PET-OMat-S (machine-learned potential) predicts that a Rb₂PdTe₂(1 0 0) slab (Immm) (8.0-Å-thick slab) has a surface energy of 0.45 J/m^2. DFT-PBE gives a cinnabar-type cadmium telluride(101̄0) slab (17.0-Å-thick slab) (remark: doubtful: it includes the strain energy of another functional's geometry) a surface energy of 0.33 J/m^2.